{"formula": "Nb2MoSiGe5", "sg": "C2", "xc": "HSE06", "computed band gap [eV]": 0.0}